DFT-r2SCAN predicts that LaIrSn (space group P-62m) has a ΔEf of -0.88 eV/atom. DFT-r2SCAN predicts that LiIrGe (space group Pnma) has a ΔEf of -0.48 eV/atom. DFT-r2SCAN predicts that ThMn (space group Pm-3m) has a ΔEf of 0.13 eV/atom. DFT-HSE06 predicts that VO2 (space group P21/c) has a ΔEf of -2.59 eV/atom. Experimentally, VO2 (P21/c) has a formation enthalpy of -717.6 kJ/mol, or -2.479 eV/atom (298.15 K). r2SCAN+rVV10 gives Cu2TeS3 (space group P31m) a ΔEf of -0.08 eV/atom. r2SCAN+U+rVV10 gives ZnFeCl4 (space group R-3m) a ΔEf of -1.27 eV/atom. DFT-r2SCAN gives LuCo4B4 (space group P42/n) a ΔEf of -0.44 eV/atom. DFT-r2SCAN gives Mn3AlC (space group Pm-3m) (no spin) a ΔEf of 0.17 eV/atom. DFT-r2SCAN predicts that LiUOsO6 (space group R3) has a ΔEf of -2.23 eV/atom. DFT-r2SCAN predicts that Mn2GeAs (space group P-6m2) has a ΔEf of -0.29 eV/atom. r2SCAN+rVV10 predicts that CsNaSnSe2 (space group Pnma) has a ΔEf of -1.05 eV/atom. HSEsol predicts that Mg3ZnSe4 (space group Pm) has a ΔEf of -1.26 eV/atom.